Computed values

Within r2SCAN, Fe_{Y} in rhombohedral YOF (space group R-3m) is found to have a Bader charge of the Fe atom in charge state +3 of 1.92 e, a Bader charge of the Fe atom in charge state +2 of 1.89 e, a Bader charge of the Fe atom in charge state +1 of 1.84 e, a Bader charge of the Fe atom in charge state 0 of 1.78 e, a Bader charge of the Fe atom in charge state -1 of 1.40 e and a Bader charge of the Fe atom in charge state -2 of 0.84 e.